AgCrVO3F3 (P212121), temperature: 300 by Boltzmann equation in PET-OMat, on a structure that the potential relaxed and DFT didn't => off-diagonal fraction κOD/κL at 300 K (phonon Boltzmann transport, MLFF) 52.15 %, fractional four-phonon scattering rate Γ4/Γ_tot of heat-carrying phonons at 300 K from the Boltzmann transport equation (BTE) using an ML interatomic potential 11.6 %, phonon mean free path at 50% cumulative lattice thermal conductivity at 300 K (BTE, machine-learning potential) 1.3 nm, κL along a at 300 K (MLIP, BTE) 0.99 W m-1 K-1, κph,b (300 K, MLIP + BTE) 1.12 W m-1 K-1, phonon thermal conductivity along the c axis at 300 K from the BTE with an ML potential 0.85 W m-1 K-1